hcp Ru (20-21)[1-210] symmetric tilt grain boundary containing Zr, Ru substitutional site, 3.5 Å off the boundary plane, 1 solute/0.72 nm² / r2SCAN meta-GGA (remark: this method missed its lab check) / energy of the segregated solute minus that of the solute on a substitutional site in bulk Ru 0.04 eV